{"formula": "low-density non-crystalline InGaZnO4 (mass density 5.24 g/cm³)", "case": "O atom (of a hydroxyl; neighbours Ga at 1.85 Å (which has 4 O), In at 2.18 Å (5 O); H at 0.992 Å; 0.99 Å from the defect) at interstitial H (charge -1; as a hydroxyl; nearest metals Ga at 2.5 Å, In at 2.6 Å, Zn at 2.8 Å, In at 3.0 Å and In at 3.1 Å)", "xc": "HSE06 on r2SCAN geometries", "remark": "such values missed their lab check; a learned potential made the glass; metals trap two of the electrons, and in HSE06 such forms are almost never as stable as charge +1", "quadrupole coupling C_Q of ¹⁷O [MHz]": 6.55, "field-gradient asymmetry η": 0.53}